First-principles data

Crystal, Case, Theory, Remark, Result
cleavage reaction Si₂H₆(a) → 2 SiH₃(a) on the (CH₃)₃CN-covered Mo(110) facet (2.9 (CH₃)₃CN per square nanometre), 1.75 nm² cell, r2SCAN+rVV10//rev-vdW-DF2, "the same calculation in rev-vdW-DF2 missed its lab check on clean surfaces' barriers; the path may rise further; any barrier to entering the layer is left out; only an estimate, as no saddle converged", energy of the transition state relative to the gas-phase reactant -0.08 eV
"InGaZnO₄ (amorphous, 6.9 surface OH per nm²)", "surface O atom (bonded to H, Ga and In; 0.3 Å below the surface's top heavy atom; one of 2 alike)", r2SCAN on r2SCAN+rVV10 geometries, "one small patch, and a learned potential made the glass; the surface is metastable, as it has a lower form", "Bader charge of O (ground state) -1.29 e; Bader charge of O (with the core hole, counting its charge) -0.79 e; range of the initial-state O 1s shifts over the like atoms (highest less lowest) 0.19 eV"
pristine (111) face of Cu₂O, "ordered monolayer of the thiol C6H5F9S (R-SH → RS* + H*, R = 1H,1H,2H,2H-perfluorohexyl, H* on a surface anion), 1.61 molecules per nm², 1 per cell", r2SCAN+rVV10 on rev-vdW-DF2 geometries, not checked against measurements; a non-stoichiometric surface may be more stable; includes a rearrangement of the surface, "reaction energy per molecule (from the uncoated surface and the gas, negative if favourable) -2.80 eV"
CpH adsorbed on Ni-terminated δ-Ni2Si(100) (axes b < a < c), -, rev-vdW-DF2, -, shortest bond from adsorbate C to surface Ni 2.08 Å; longest C-C bond length within the adsorbate 1.52 Å
reaction Ni(acac)* → Ni* + acac* on Ni/Si-terminated NiSi(111), acac: acetylacetonate, harmonic transition-state theory on RPBE//rev-vdW-DF2, "the barrier may be far too high, as the path may not begin at the reactant's lowest pose", "log10 of the forward rate constant in s⁻¹ (200 °C) 7.1; log10 of the forward rate constant in s⁻¹ (300 °C) 8.3; log10 of the forward rate constant in s⁻¹ (400 °C) 9.1; log10 of the backward rate constant in s⁻¹ (300 °C, per site at unit coverages) 6.9"
free pair of neutral helium and cesium atoms, "lowest electronic state found, head-on collision, by centre-of-mass energy", scalar-relativistic MP2, not checked against measurements, distance of closest approach (at 1000 eV) 0.2943 Å; distance of closest approach (at 3000 eV) 0.1701 Å
a free-standing (011) film of 8 cation layers cut from polar orthorhombic (Pca21) Hf0.5Zr0.5O2, "polar axis c, Hf and Zr in alternate planes, with 2 × (O replaced by 2 F) on each face per 37 Å² cell", r2SCAN+rVV10, "not checked against measurements; includes the effect of the field from its faces' net charge; rough, as the bare film leaves this phase", "energy change from the bare film (per O replaced by 2 F, taking up HF and giving off H2O, negative if favorable) -2.100 eV"
2×1 reconstruction of Si(100) with one H at each end of every dimer, "ordered monolayer of the alkene C8H7F9 (Si-H* + R-CH=CH2 → Si-CH2CH2R*, R = 1H,1H,2H,2H-perfluorohexyl)", r2SCAN+rVV10 on rev-vdW-DF2 geometries, "not checked against measurements; a small difference, which magnifies errors", "reaction energy per added molecule (on going from 2.26 to 3.38 per nm², negative if favourable) -2.1 eV"